DFT results

Crystal & Symmetry & System & Functional & Result \\
\hline
La2NiMnS6 & Fm-3m & at 7.5 GPa & PW91 & density of states within about 0.2 eV of the Fermi level 0.290 states/eV per atom; spin polarisation near the Fermi level -13.58 %; largest spin moment on one atom 2.700 μB \\
AlBN2 & P-6m2 & - & PBE+D3(BJ) & lattice constant a 2.868 Å; lattice constant c 7.379 Å; density 2.079 g/cm³; mean distance to the nearest neighbour 1.656 Å \\